{"formula": "Pd2Si", "sg": "P-62m", "case": "Fe2P-type structure, in tension along [10-10], other stresses relaxed", "xc": "GGA-PBEsol", "remark": "not checked against measurements; in r2SCAN an instability sets in before the peak", "engineering strain at the peak of the tensile stress–strain curve [%]": 52.5}
{"formula": "rhodium monosilicide (RhSi)", "sg": "P2_13, cubic", "case": "B20 structure, relaxed tension in the [110] direction", "xc": "RPBE", "remark": "not checked against measurements; the crystal gives way abruptly", "engineering strain at the peak of the tensile stress–strain curve [%]": 8.4}